Computed values

Formula  Symmetry  System  Functional  Result
cubic Mn₄CoNi₃  #229  -  r2SCAN  volume 12.2 Å³ per atom
tetragonal InGaTe₅  #82  temperature: 600, bands: hse06, carriers: electrons, doping: 19  strained cells' stresses (r2SCAN+rVV10)  longitudinal modulus, as AMSET was given it 47 GPa